Calculated properties

EuBiW2O9 (Pnma) / r2SCAN, corrected for spin-orbit coupling / computed band gap: 0.41 eV